DFT results

r2SCAN gives a neutral P vacancy (site 1 of 6) in Nb4AsP3 (Pm) (32-atom cell, from the pure elements) a defect formation energy of 4.37 eV.
PBEsol predicts that InFe3Ir4O14 (R-3m) (remark: not the ground state) has a calculated E<sub>gap</sub> of 0.00 eV.
HSE06 gives orthorhombic zinc silicon phosphide (Fdd2) an electron effective mass of 0.33 m0. Experiment gives ZnSiP2 (I-42d) an electron mass of 0.11 m_e.
PET-OMat-S (machine-learned potential) predicts that orthorhombic RhCu<sub>5</sub>Al<sub>6</sub> (Cmmm) has a volume per atom of 13.3 Å^3/atom.
r2SCAN predicts that the (10-10) surface of hexagonal Sc<sub>3</sub>PtGa<sub>5</sub> (P-62m) (thickness t = 5.7 Å) has a surface energy of 1.63 J m⁻².
PBEsol predicts that the (100) surface of tetragonal ThPt<sub>2</sub> (I4/mmm) (thickness t = 6.2 Å) has an E<sub>vac</sub> − E<sub>F</sub> of 3.95 eV.
BEEF-vdW gives rhombohedral SrNiH<sub>6</sub> (R-3m) a m<sub>h</sub>* (harmonic average over directions) of 0.549 m0.
r2SCAN gives a neutral Ca vacancy in orthorhombic CaMg<sub>4</sub>Rh (Pmma) (48 atoms/cell) a greatest distance moved by any host atom of 0.134 Å.
PBEsol+DMFT predicts that monoclinic NiPtO<sub>4</sub> (P2/m) has a long-time d-shell moment in the paramagnet (maximum over sites) of 0.095 Bohr magnetons and a largest instantaneous d-shell magnetic moment of 1.220 Bohr magnetons.
SOGGA predicts that a neutral Ga vacancy (site 1 of 3) in tetragonal Ba<sub>2</sub>Zn<sub>3</sub>Ga<sub>4</sub>Sn (P-4m2) (30 atoms/cell) has an electronic density of states near the Fermi level (within about 0.4 eV) of 0.378 states/eV per atom.
SevenNet-l3i5 (machine-learned potential) predicts that TiNbO4 (I41md) has a polycrystalline shear modulus in the Voigt-Reuss-Hill approximation of 78.87 GPa, a Young's modulus E in the Hill approximation of 209.7 GPa, a stiffness matrix element C11 of 390.1 GPa, a stiffness matrix element C12 of 45.02 GPa, a stiffness matrix element C13 of 155.0 GPa and a stiffness matrix element C33 of 364.1 GPa.
AK13 predicts that Hg substituting for Au in LiAuP2 (C2/m) (1 in 12) has a calculated largest spacing between adjacent energy levels near the Fermi level of 1.005 eV and a calculated HOMO-LUMO gap of 0.000 eV.
r2SCAN+rVV10 predicts that the (110) surface of cubic TiNb<sub>2</sub>Mo (F-43m) (thickness t = 9.1 Å) has a calculated E<sub>gap</sub> of 0.00 eV.
r2SCAN+D3(BJ) predicts that In substituting for Mg (next to 6 Mg and 8 Y) in Mg3Y4Ga (P4/mmm) (1 in 12) has an electronic density of states near the Fermi level (within about 0.4 eV) of 0.772 states/eV per atom.
LMBJ gives trigonal MgZn<sub>2</sub>S<sub>2</sub>Se (P3m1) a calculated largest spacing between adjacent energy levels near the Fermi level of 3.294 eV and a calculated HOMO-LUMO gap of 3.294 eV.
r2SCAN gives Ti4C3Bi (P63/mmc) an E<sub>f</sub> of -0.83 eV per atom.